Relaxed structures from a DFT study of interstitial Ti at the perfect 60° dislocation in Si (Fd-3m)

They can include metastable forms and reference structures, such as a clean host or a free molecule. Learned potentials proposed many of the starting structures, and made any amorphous part.

The defect in the dipole's cell (Si576Ti, charge +1, net moment 3 μB), relaxed in r2SCAN:
577
Lattice="18.2425 -18.9558 -1.0481 21.6862 18.9558 0.6063 0 0 15.3992" pbc="T T T"
Si 23.813 -0.398 -0.188
Si 25.944 0.465 -0.222
Si 17.625 -2.758 -0.062
Si 19.825 -16.197 0.006
Si 22.11 -15.4 0.02
Si 20.048 -6.718 0.049
Si 22.26 -5.922 0.048
Si 15.476 -3.595 0.005
Si 22.103 -3.557 -0.033
Si 24.312 -2.732 -0.017
Si 15.493 -15.419 0.066
Si 15.641 -13.07 0.133
Si 22.274 -13.032 0.069
Si 24.547 -12.271 0.11
Si 17.847 -12.243 0.086
Si 17.891 -9.884 0.105
Si 24.59 -9.877 0.107
Si 20.102 -9.081 0.08
Si 13.499 -6.829 0.143
Si 26.833 -6.656 0.12
Si 15.641 -5.947 0.085
Si 29.057 -3.328 0.109
Si 11.298 -3.176 0.141
Si 13.541 -9.147 0.172
Si 26.846 -9.08 0.166
Si 29.083 -5.772 0.19
Si 11.341 -9.877 0.34
Si 31.606 -2.669 0.276
Si 10.892 -0.928 0.329
Si 32.261 -0.304 0.42
Si 9.128 -6.14 0.48
Si 38.801 -0.422 0.506
Si 34.527 0.422 0.526
Si 6.913 -6.781 0.602
Si 9.144 -3.854 0.586
Si 34.96 2.754 0.726
Si 4.991 -2.745 0.753
Si 30.797 3.843 0.879
Si 33.027 6.772 0.875
Si 5.435 -0.41 0.966
Si 7.71 0.311 1.036
Si 1.15 0.416 0.97
Si 30.812 6.131 0.997
Si 29.05 0.887 1.087
Si 8.4 2.621 1.131
Si 28.597 9.869 1.138
Si 28.654 3.143 1.341
Si 10.842 3.29 1.34
Si 10.841 5.743 1.294
Si 26.439 6.817 1.332
Si 13.086 9.059 1.311
Si 26.399 9.136 1.305
Si 24.303 13.069 1.346
Si 17.676 5.914 1.43
Si 24.295 5.941 1.391
Si 13.093 6.633 1.357
Si 19.887 6.711 1.428
Si 19.837 9.074 1.398
Si 15.341 9.862 1.373
Si 22.048 9.879 1.373
Si 22.097 12.238 1.393
Si 15.391 12.259 1.371
Si 17.664 13.022 1.411
Si 24.458 15.42 1.416
Si 15.621 2.727 1.493
Si 22.306 2.752 1.538
Si 17.829 3.549 1.512
Si 24.455 3.588 1.469
Si 17.832 15.39 1.464
Si 20.119 16.192 1.475
Si 13.974 -0.455 1.672
Si 20.535 -0.41 1.724
Si 27.154 -0.275 1.728
Si 16.113 0.39 1.661
Si 22.711 0.41 1.73
Si 18.765 -15.392 1.944
Si 18.753 -3.565 1.879
Si 14.375 -2.805 1.925
Si 20.937 -2.757 1.868
Si 16.531 -16.228 1.967
Si 18.933 -13.032 2
Si 21.171 -12.233 1.995
Si 21.22 -9.866 2.005
Si 16.797 -9.093 2.035
Si 23.458 -9.078 2.022
Si 16.737 -6.74 2.011
Si 23.417 -6.697 1.985
Si 18.921 -5.925 1.966
Si 25.656 -5.889 2.026
Si 12.363 -3.905 2.045
Si 25.524 -3.505 1.954
Si 27.76 -2.588 1.983
Si 14.581 -12.254 2.066
Si 14.612 -9.918 2.094
Si 27.971 -9.924 2.11
Si 30.226 -6.63 2.131
Si 12.435 -6.187 2.121
Si 32.508 -5.882 2.241
Ti 30.34 -1.637 2.162
Si 10.237 -9.16 2.303
Si 32.665 -3.492 2.281
Si 31.21 0.793 2.254
Si 10.23 -6.86 2.365
Si 35.003 -2.745 2.354
Si 35.527 -0.423 2.434
Si 5.865 -5.961 2.55
Si 8.125 -2.949 2.545
Si 37.79 0.39 2.452
Si 5.938 -3.635 2.646
Si 33.974 3.629 2.673
Si 10.846 -0.896 2.774
Si 31.754 3.007 2.783
Si 34.059 5.959 2.775
Si 2.191 -0.396 2.896
Si 4.479 0.407 2.935
Si 8.568 -0.668 2.957
Si 4.954 2.744 2.992
Si 29.717 6.83 2.972
Si 29.698 9.133 3.033
Si 7.3 3.465 3.058
Si 7.419 5.856 3.092
Si 27.554 6.044 3.234
Si 9.708 6.597 3.196
Si 11.961 9.894 3.219
Si 25.309 9.936 3.223
Si 12.149 2.625 3.32
Si 14.286 5.877 3.304
Si 16.52 6.693 3.342
Si 23.19 6.73 3.315
Si 16.482 9.073 3.306
Si 23.137 9.085 3.291
Si 18.721 9.86 3.323
Si 18.774 12.229 3.332
Si 25.345 12.262 3.257
Si 21.015 13.031 3.328
Si 25.556 2.801 3.41
Si 14.395 3.495 3.382
Si 21.173 3.561 3.444
Si 27.648 3.715 3.366
Si 21.006 5.919 3.359
Si 21.192 15.391 3.387
Si 23.435 16.222 3.369
Si 12.689 0.307 3.501
Si 18.991 2.751 3.458
Si 17.22 -0.421 3.628
Si 19.383 0.404 3.62
Si 23.921 -0.386 3.677
Si 26.089 0.494 3.678
Si 22.101 -3.553 3.814
Si 17.633 -2.764 3.794
Si 24.315 -2.733 3.847
Si 19.826 -16.194 3.858
Si 15.477 -15.423 3.899
Si 22.107 -15.393 3.869
Si 22.272 -13.027 3.918
Si 17.845 -12.246 3.934
Si 20.102 -9.081 3.928
Si 20.048 -6.717 3.896
Si 15.64 -5.953 3.941
Si 22.261 -5.92 3.897
Si 15.487 -3.599 3.85
Si 11.22 -2.996 3.855
Si 15.635 -13.069 3.971
Si 24.545 -12.267 3.957
Si 17.89 -9.886 3.953
Si 24.59 -9.875 3.956
Si 26.846 -9.083 4.017
Si 13.512 -6.867 4.048
Si 26.834 -6.659 3.974
Si 29.091 -5.793 4.03
Si 29.074 -3.362 4.018
Si 13.545 -9.177 4.053
Si 11.339 -9.897 4.197
Si 31.536 -2.66 4.248
Si 32.102 -0.297 4.231
Si 9.136 -6.095 4.317
Si 34.435 0.419 4.316
Si 6.923 -6.755 4.443
Si 9.135 -3.796 4.41
Si 38.813 -0.428 4.366
Si 5.016 -2.746 4.62
Si 34.936 2.745 4.565
Si 33.018 6.751 4.739
Si 1.139 0.421 4.816
Si 30.79 3.803 4.798
Si 5.537 -0.421 4.857
Si 30.802 6.101 4.865
Si 7.88 0.29 4.974
Si 8.434 2.627 4.992
Si 28.6 9.893 4.982
Si 10.847 5.747 5.149
Si 26.427 6.855 5.125
Si 26.396 9.167 5.123
Si 10.857 3.298 5.199
Si 24.296 5.946 5.235
Si 13.097 6.635 5.209
Si 13.088 9.059 5.165
Si 19.837 9.073 5.249
Si 15.343 9.86 5.221
Si 22.049 9.879 5.224
Si 22.099 12.24 5.244
Si 15.393 12.254 5.219
Si 24.309 13.065 5.207
Si 15.61 2.727 5.34
Si 28.708 2.984 5.325
Si 24.446 3.591 5.324
Si 17.673 5.91 5.281
Si 19.886 6.708 5.281
Si 17.667 13.017 5.26
Si 17.844 15.381 5.314
Si 24.474 15.419 5.279
Si 20.124 16.188 5.322
Si 22.3 2.756 5.381
Si 17.825 3.543 5.363
Si 13.842 -0.5 5.495
Si 16.009 0.379 5.496
Si 22.712 0.414 5.546
Si 20.549 -0.411 5.554
Si 18.758 -3.569 5.732
Si 20.939 -2.758 5.719
Si 27.246 -0.317 5.667
Si 16.512 -16.227 5.811
Si 18.754 -15.397 5.792
Si 21.167 -12.238 5.846
Si 23.413 -6.705 5.836
Si 18.929 -5.927 5.817
Si 12.291 -3.735 5.808
Si 25.527 -3.511 5.801
Si 14.377 -2.808 5.762
Si 18.927 -13.037 5.851
Si 14.597 -12.27 5.922
Si 21.216 -9.87 5.855
Si 16.802 -9.092 5.886
Si 23.454 -9.085 5.872
Si 16.746 -6.737 5.861
Si 12.387 -6.059 5.937
Si 25.647 -5.893 5.877
Si 27.769 -2.636 5.863
Si 14.63 -9.945 5.954
Si 27.973 -9.921 5.962
Si 30.226 -6.624 5.989
Si 10.24 -9.14 6.145
Si 32.514 -5.885 6.087
Si 10.221 -6.838 6.205
Si 32.67 -3.495 6.163
Si 35.006 -2.75 6.192
Si 31.367 0.661 6.228
Si 35.468 -0.414 6.25
Si 37.757 0.393 6.283
Si 5.882 -5.957 6.405
Si 8.187 -2.949 6.419
Si 29.09 0.883 6.398
Si 5.983 -3.627 6.51
Si 34.006 3.629 6.535
Si 31.821 2.941 6.642
Si 34.077 5.956 6.63
Si 2.173 -0.393 6.727
Si 4.441 0.419 6.745
Si 4.953 2.75 6.834
Si 29.705 6.857 6.817
Si 8.769 -0.725 6.915
Si 7.3 3.48 6.899
Si 7.418 5.867 6.937
Si 29.7 9.157 6.876
Si 9.708 6.603 7.045
Si 27.567 3.896 7.133
Si 27.502 6.178 7.055
Si 23.143 9.087 7.142
Si 11.962 9.898 7.072
Si 25.327 9.911 7.082
Si 25.363 12.248 7.112
Si 12.152 2.594 7.179
Si 25.556 2.796 7.25
Si 14.392 3.485 7.236
Si 14.282 5.87 7.157
Si 21.014 5.918 7.21
Si 16.516 6.688 7.192
Si 23.199 6.733 7.165
Si 16.48 9.069 7.155
Si 18.718 9.858 7.173
Si 18.772 12.225 7.183
Si 21.01 13.027 7.178
Si 21.186 15.387 7.237
Si 23.422 16.226 7.212
Si 18.994 2.75 7.308
Si 21.178 3.558 7.296
Si 17.218 -0.416 7.443
Si 12.752 0.281 7.424
Si 19.394 0.403 7.45
Si 23.819 -0.4 7.513
Si 25.957 0.445 7.497
Si 17.624 -2.758 7.637
Si 19.824 -16.198 7.707
Si 22.11 -15.4 7.72
Si 20.046 -6.72 7.749
Si 22.257 -5.924 7.748
Si 15.475 -3.594 7.705
Si 22.099 -3.559 7.666
Si 24.305 -2.737 7.688
Si 15.487 -15.427 7.764
Si 15.639 -13.076 7.832
Si 22.274 -13.032 7.769
Si 24.548 -12.27 7.81
Si 17.845 -12.246 7.786
Si 17.89 -9.887 7.804
Si 24.592 -9.875 7.807
Si 20.101 -9.083 7.78
Si 13.499 -6.828 7.843
Si 26.839 -6.651 7.822
Si 15.641 -5.947 7.785
Si 29.087 -3.308 7.837
Si 11.299 -3.176 7.841
Si 13.541 -9.146 7.872
Si 26.848 -9.076 7.866
Si 29.091 -5.76 7.884
Si 11.342 -9.876 8.04
Si 10.892 -0.928 8.029
Si 31.527 -2.624 8.052
Si 32.234 -0.32 8.144
Si 9.128 -6.139 8.18
Si 38.798 -0.422 8.209
Si 34.507 0.404 8.214
Si 6.913 -6.779 8.302
Si 9.144 -3.854 8.286
Si 34.954 2.739 8.427
Si 4.992 -2.745 8.453
Si 30.794 3.848 8.595
Si 33.026 6.775 8.577
Si 5.435 -0.41 8.667
Si 7.71 0.311 8.736
Si 1.149 0.415 8.67
Si 30.812 6.134 8.698
Si 29.044 0.916 8.845
Si 8.4 2.62 8.831
Si 28.596 9.871 8.84
Si 28.64 3.165 9.031
Si 10.842 3.289 9.04
Si 10.841 5.743 8.995
Si 26.436 6.823 9.032
Si 13.088 9.058 9.015
Si 26.397 9.14 9.004
Si 24.304 13.067 9.046
Si 17.677 5.914 9.129
Si 24.295 5.94 9.09
Si 13.094 6.633 9.059
Si 19.888 6.711 9.127
Si 19.837 9.075 9.097
Si 15.343 9.859 9.071
Si 22.048 9.88 9.072
Si 22.097 12.239 9.092
Si 15.394 12.254 9.071
Si 17.667 13.021 9.11
Si 24.46 15.419 9.116
Si 15.622 2.727 9.193
Si 22.306 2.751 9.238
Si 17.829 3.549 9.211
Si 24.454 3.587 9.168
Si 17.841 15.388 9.166
Si 20.124 16.19 9.174
Si 13.975 -0.455 9.372
Si 20.534 -0.411 9.422
Si 27.181 -0.292 9.444
Si 16.113 0.39 9.36
Si 22.71 0.409 9.428
Si 18.761 -15.395 9.643
Si 18.751 -3.566 9.578
Si 25.537 -3.498 9.642
Si 14.376 -2.805 9.625
Si 20.934 -2.758 9.567
Si 16.525 -16.233 9.667
Si 18.93 -13.035 9.7
Si 21.169 -12.235 9.695
Si 21.218 -9.868 9.704
Si 16.796 -9.094 9.735
Si 23.456 -9.079 9.721
Si 16.737 -6.741 9.71
Si 23.416 -6.7 9.684
Si 18.921 -5.926 9.666
Si 25.65 -5.883 9.722
Si 12.364 -3.904 9.745
Si 27.776 -2.606 9.696
Si 14.578 -12.257 9.765
Si 14.612 -9.92 9.793
Si 27.973 -9.922 9.81
Si 30.226 -6.62 9.834
Si 12.435 -6.186 9.821
Si 32.516 -5.881 9.939
Si 10.237 -9.159 10.003
Si 32.642 -3.495 9.973
Si 34.989 -2.757 10.044
Si 31.167 0.718 9.959
Si 10.23 -6.859 10.065
Si 35.507 -0.428 10.132
Si 8.125 -2.949 10.246
Si 37.775 0.385 10.152
Si 5.865 -5.961 10.251
Si 5.938 -3.635 10.347
Si 33.959 3.62 10.366
Si 10.846 -0.896 10.474
Si 31.756 2.94 10.458
Si 34.058 5.95 10.472
Si 2.189 -0.396 10.597
Si 4.478 0.407 10.635
Si 8.568 -0.668 10.657
Si 4.954 2.744 10.692
Si 29.717 6.832 10.673
Si 29.699 9.135 10.734
Si 7.3 3.466 10.758
Si 7.419 5.857 10.791
Si 27.55 6.054 10.936
Si 9.708 6.598 10.896
Si 11.96 9.901 10.919
Si 25.31 9.935 10.926
Si 12.149 2.625 11.02
Si 14.286 5.877 11.004
Si 16.521 6.691 11.042
Si 23.189 6.732 11.013
Si 16.484 9.071 11.005
Si 23.136 9.086 10.991
Si 18.722 9.86 11.023
Si 18.775 12.229 11.033
Si 25.345 12.262 10.958
Si 21.015 13.031 11.028
Si 25.555 2.803 11.109
Si 14.396 3.495 11.082
Si 21.173 3.561 11.143
Si 27.642 3.73 11.058
Si 21.006 5.92 11.059
Si 21.195 15.391 11.087
Si 23.437 16.222 11.069
Si 12.69 0.307 11.2
Si 18.99 2.751 11.158
Si 17.22 -0.421 11.327
Si 19.382 0.404 11.319
Si 23.917 -0.389 11.375
Si 26.081 0.493 11.365
Si 22.102 -3.553 11.512
Si 17.634 -2.764 11.494
Si 24.314 -2.737 11.532
Si 19.823 -16.194 11.558
Si 15.471 -15.426 11.598
Si 22.106 -15.392 11.569
Si 22.272 -13.027 11.618
Si 17.842 -12.248 11.633
Si 20.101 -9.082 11.628
Si 20.048 -6.718 11.595
Si 15.641 -5.953 11.64
Si 22.26 -5.92 11.595
Si 15.487 -3.599 11.551
Si 11.221 -2.996 11.555
Si 15.633 -13.072 11.669
Si 24.545 -12.266 11.657
Si 17.889 -9.887 11.652
Si 24.591 -9.873 11.654
Si 26.847 -9.076 11.714
Si 13.513 -6.868 11.748
Si 26.834 -6.651 11.668
Si 29.084 -5.762 11.728
Si 29.069 -3.313 11.678
Si 13.545 -9.178 11.751
Si 11.339 -9.899 11.895
Si 31.492 -2.63 11.865
Si 32.069 -0.301 11.891
Si 9.137 -6.095 12.017
Si 34.409 0.416 12.017
Si 6.923 -6.755 12.144
Si 9.136 -3.796 12.11
Si 38.806 -0.427 12.065
Si 5.016 -2.746 12.32
Si 34.929 2.74 12.255
Si 33.018 6.749 12.433
Si 1.135 0.421 12.516
Si 30.807 3.79 12.464
Si 5.537 -0.421 12.556
Si 30.805 6.088 12.559
Si 7.88 0.291 12.674
Si 8.434 2.627 12.692
Si 28.601 9.893 12.682
Si 10.847 5.748 12.848
Si 26.428 6.854 12.831
Si 26.397 9.166 12.827
Si 10.857 3.298 12.898
Si 24.295 5.951 12.933
Si 13.097 6.636 12.909
Si 13.087 9.062 12.863
Si 19.837 9.074 12.95
Si 15.344 9.857 12.921
Si 22.048 9.88 12.925
Si 15.395 12.249 12.915
Si 22.098 12.24 12.945
Si 24.309 13.065 12.908
Si 15.611 2.726 13.04
Si 28.719 2.993 13.007
Si 24.443 3.598 13.018
Si 17.673 5.911 12.982
Si 19.886 6.709 12.981
Si 17.667 13.017 12.961
Si 17.842 15.383 13.006
Si 24.474 15.419 12.98
Si 20.123 16.188 13.021
Si 22.299 2.757 13.081
Si 17.825 3.543 13.063
Si 13.843 -0.501 13.195
Si 16.009 0.379 13.195
Si 22.708 0.414 13.242
Si 20.546 -0.411 13.253
Si 18.76 -3.569 13.433
Si 20.942 -2.757 13.417
Si 27.23 -0.313 13.357
Si 16.51 -16.226 13.51
Si 18.753 -15.397 13.492
Si 18.926 -13.037 13.55
Si 21.166 -12.238 13.546
Si 23.412 -6.705 13.534
Si 18.93 -5.927 13.517
Si 12.291 -3.735 13.508
Si 25.524 -3.511 13.49
Si 14.378 -2.809 13.462
Si 27.76 -2.63 13.547
Si 14.597 -12.271 13.62
Si 21.215 -9.87 13.554
Si 16.802 -9.092 13.585
Si 23.454 -9.085 13.571
Si 16.746 -6.737 13.561
Si 12.387 -6.06 13.637
Si 25.646 -5.892 13.573
Si 14.63 -9.945 13.653
Si 27.972 -9.918 13.658
Si 30.219 -6.614 13.682
Si 10.241 -9.142 13.843
Si 32.512 -5.889 13.784
Si 32.672 -3.502 13.752
Si 10.221 -6.839 13.904
Si 35.004 -2.746 13.885
Si 35.46 -0.407 13.945
Si 31.369 0.654 13.901
Si 37.752 0.394 13.986
Si 29.089 0.882 14.049
Si 5.882 -5.957 14.105
Si 8.187 -2.949 14.119
Si 5.983 -3.627 14.211
Si 34.006 3.628 14.228
Si 31.822 2.933 14.323
Si 34.076 5.955 14.326
Si 2.172 -0.392 14.426
Si 4.441 0.419 14.444
Si 4.953 2.75 14.533
Si 29.71 6.852 14.511
Si 8.769 -0.725 14.614
Si 7.3 3.481 14.598
Si 7.418 5.867 14.636
Si 29.702 9.152 14.575
Si 9.707 6.604 14.744
Si 27.583 3.88 14.833
Si 27.509 6.167 14.759
Si 23.142 9.087 14.842
Si 11.96 9.905 14.769
Si 25.327 9.911 14.784
Si 25.363 12.249 14.813
Si 12.151 2.594 14.879
Si 25.554 2.81 14.943
Si 14.392 3.485 14.935
Si 14.282 5.87 14.855
Si 21.014 5.918 14.91
Si 16.516 6.689 14.893
Si 23.198 6.734 14.865
Si 16.48 9.07 14.856
Si 18.718 9.859 14.873
Si 18.771 12.226 14.884
Si 21.01 13.028 14.879
Si 21.182 15.387 14.936
Si 23.419 16.226 14.912
Si 18.994 2.75 15.008
Si 21.178 3.558 14.996
Si 17.218 -0.417 15.143
Si 12.752 0.281 15.123
Si 19.394 0.403 15.15
